## Mg2YSnN (P4/mmm)
PBEsol results
E_form: -0.9 eV atom⁻¹

## Ba4Si2Se3S5 (P1)
AM05 results
calculated band gap: 2.6 eV